{"formula": "calcium hafnate", "sg": "Pnma", "xc": "DFT-HSE06", "calculated least direct gap [eV]": 4.52}
{"formula": "LiSrP", "sg": "P63/mmc", "xc": "DFT-HSE06", "calculated least direct gap [eV]": 2.18}
{"formula": "copper(I) perrhenate", "sg": "I-4", "xc": "DFT-r2SCAN", "calculated least direct gap [eV]": 1.67}
{"formula": "HgPt2Se3", "sg": "R-3m", "xc": "DFT-HSE06", "calculated least direct gap [eV]": 0.85}